* Mn2B2H (I4_1/amd, tetragonal), double counting: fixed, bands: r2scan, kelvin: 600: r²SCAN+DMFT at 600 K with a fixed double counting resistivity's change with a tenth of the assumed scattering rate 11 %, paramagnet's electronic thermal conductivity at 600 K by DMFT 12.8 W/(m K)
* Fe3Se (Pmmn, orthorhombic), double counting: fixed, bands: r2scan, kelvin: 600: r²SCAN+DMFT at 600 K with a fixed double counting resistivity's change with a tenth of the assumed scattering rate 5 %, paramagnet's power factor at 600 K by DMFT 0.0 μW/(cm K²), paramagnet's electronic thermal conductivity at 600 K by DMFT 8.0 W/(m K)
* Au2Ag3Fe3 (P4/mmm, tetragonal), double counting: fixed, bands: r2scan, kelvin: 600: r²SCAN+DMFT at 600 K with a fixed double counting resistivity's change with a tenth of the assumed scattering rate 33 %, paramagnet's power factor at 600 K by DMFT 0.0 μW/(cm K²), electrons' thermal conductivity at 600 K by DMFT 23.9 W/(m K)
* Ag7Mn (Fm-3m, cubic), u: 2.8, j: 0.76, double counting: fixed, bands: r2scan, kelvin: 600: r²SCAN+DMFT at 600 K with U = 2.8 eV, J = 0.76 eV and a fixed double counting resistivity's change with a tenth of the assumed scattering rate 35 %, paramagnet's power factor at 600 K by DMFT 78.7 μW/(cm K²), paramagnet's electronic thermal conductivity at 600 K by DMFT 34.7 W/(m K)
* Rh2LaNaO6 (Pmn2_1, orthorhombic), double counting: following, bands: r2scan, kelvin: 600: r²SCAN+DMFT at 600 K resistivity's change with a tenth of the assumed scattering rate 47 %
* Ni3Fe4 (P-1, triclinic): r²SCAN+DMFT at 600 K with a fixed double counting resistivity's change with a tenth of the assumed scattering rate 6 %, paramagnet's power factor at 600 K by DMFT 0.0 μW/(cm K²), paramagnet's electronic thermal conductivity at 600 K by DMFT 18.4 W/(m K)
* Ni6CuO12 (I-4m2, tetragonal), double counting: following, bands: r2scan, kelvin: 600: r²SCAN+DMFT at 600 K resistivity's change with a tenth of the assumed scattering rate 30 %, paramagnet's electronic thermal conductivity at 600 K by DMFT 2.3 W/(m K)
* Zn3Fe (P6_3/mmc, hexagonal), double counting: fixed, bands: r2scan, kelvin: 600: r²SCAN+DMFT at 600 K with a fixed double counting resistivity's change with a tenth of the assumed scattering rate 22 %, paramagnet's electronic thermal conductivity at 600 K by DMFT 12.1 W/(m K)